Computed values

wurtzite ZnO with Be on 25% of the cation sites, stress-free, one quasi-random Zn36Be12O48 cell, uniform polarization reversal through the layered hexagonal structure by r²SCAN+rVV10 → volume per cation at the transition state 20.64 Å^3, saddle-point c/a ratio 1.441, computed energy gap (at the transition state) 2.10 eV
O-deficient, N-doped tetragonal Hf0.5Zr0.5O2 (P42/nmc) with 3.12% N on anion sites and 1.56% compensating vacancies on O sites, 0% biaxial strain relative to the polar phase's (001) plane, lowest-energy orientation for this phase, one Hf16Zr16O61N2 SQS cell by r²SCAN+rVV10 (remark: the tetragonal cell is distorted, and is tetragonal only on average) → unit-cell volume per cation site 33.60 Å^3, average in-plane normal stress, (σ1 + σ2)/2, tension positive 1.2 GPa
wurtzite AlN with 8.33% Sc on the cation sublattice, (0001) film, equibiaxial strain 0%, one SQS realization, cell contents Al44Sc4N48 by r²SCAN+rVV10 → unit-cell volume per cation site 21.31 Å^3, ratio of lattice constants c/a 1.587, average internal structural parameter u 0.3842, average in-plane normal stress, (σ1 + σ2)/2, tension positive -0.1 GPa
ZrO2:La,Si (antipolar Pbca, La = 6.25% of cations, Si = 3.12% of cations, compensating V_O = 1.56% of O sites), zero stress, one Zr29La2SiO63 special quasirandom structure (SQS) by r²SCAN+rVV10 → unit-cell volume per cation site 34.34 Å^3
P42/nmc-phase Hf0.5Zr0.5O2 whose cation sites are 12.5% Gd and whose O sites are 3.12% vacant, the vacancies compensating the dopant, zero stress, one Hf14Zr14Gd4O62 special quasirandom structure (SQS) by r²SCAN+rVV10 (remark: the tetragonal cell is distorted, and is tetragonal only on average; nearer to cubic than to tetragonal) → unit-cell volume per cation site 33.83 Å^3
P42/nmc-phase HfO2 whose cation sites are 12.5% Gd and whose O sites are 3.12% vacant, the vacancies compensating the dopant, +2% biaxial strain relative to the polar phase's (111) plane, lowest-energy orientation for this phase, one Hf28Gd4O62 SQS cell by r²SCAN+rVV10 (remark: the tetragonal cell is distorted, and is tetragonal only on average) → unit-cell volume per cation site 34.31 Å^3, average in-plane normal stress, (σ1 + σ2)/2, tension positive 4.7 GPa
Hf0.5Zr0.5O2:(Ta,N) in the polar Pca2₁ phase, 6.25% cation-site Ta and 3.12% anion-site N, zero stress, one Hf15Zr15Ta2O62N2 special quasirandom structure (SQS) by r²SCAN+rVV10 → unit-cell volume per cation site 33.38 Å^3, mean polar off-site displacement of the anion sublattice from fluorite 0.285 Å
Pca2₁ HfO2 with 25% Zr on the cation sites, zero stress, single Hf24Zr8O64 SQS cell, homogeneous polarization switching with polar and spacer layers interchanged by r²SCAN+rVV10 (remark: another path to the same state is lower) → volume per cation at the transition state 35.46 Å^3, computed energy gap (at the transition state) 5.28 eV